Simulation summary

DFT-r2SCAN gives ZrNbO<sub>4</sub> in #65 a distance to the convex hull of 105 meV per atom, a cohesive energy of 7.08 eV atom⁻¹ and a density of 5.52 g/cc. r2SCAN+U predicts that LaFeO<sub>2</sub>(O<sub>2</sub>) in #2 has a m<sub>n</sub>* at 20° to the bc-plane normal of 2.1 m₀, an effective electron mass along a direction 18° from [010] of 6.3 m₀ and a conduction-band effective mass at 4° from the normal to the (001) plane of 15 m₀. DFT-r2SCAN gives Ta<sub>7</sub>Mo in #12 a 400–700 nm absorption cross section per volume of a sphere in water in the small-particle limit of 15 μm²/μm³ and a 700–1350 nm absorption cross section per volume of a sphere in water in the small-particle limit of 5.0 μm²/μm³. DFT-HSE06 gives Li<sub>2</sub>Tl<sub>3</sub>Br<sub>5</sub> in #71 a theoretical lowest direct bandgap of 3.33 eV, a theoretical E<sub>g</sub>^SOC of 2.66 eV and a theoretical SOC-corrected minimum direct gap of 2.79 eV.